DFT results

| formula | symmetry | method | remark | formation energy from the elements [eV per atom] | experiment |
|---|---|---|---|---|---|
| ordered In0.625Al0.375P0.5Sb0.5 | No. 160 | HSE | - | -0.29 | - |
| MoN | No. 194 | SevenNet-0 (machine-learned potential) | - | -0.44 | MoN (phase not stated): formation enthalpy -70 kJ/mol |
| Ti2Ru2Co2ZnAl | P-4m2 | MS0 | doubtful: it includes the strain energy of another functional's geometry | -0.62 | - |
| In3Au2Co2Sb3 | No. 156 | GGA-PBEsol | - | -0.09 | - |